Q: What does r2SCAN+rVV10 give for the band of the Si-O stretch of O bonded to Hf and Si (mixed with the symmetric Hf-O stretch of O bonded to Hf and Si; motion of the slab's own bonds; the higher in wavenumber of 2 such; one mode per cell) at the reacting site before the step (O)2HfCl2* + H2O → (O)2HfCl(OH)* + HCl (earlier: HfCl4 binds at O-H and loses Cl as HCl, then the grafted group loses Cl as HCl to another O-H) on amorphous SiO2 with 4.1 OH per nm² (1.5 nm² cell) (remark: such values missed their lab check in r2SCAN+rVV10; one small patch, and a learned potential made the glass)?
A: The harmonic wavenumber is 1121 cm⁻¹ and the ν̃_harm with H replaced by ²H is 1120 cm⁻¹.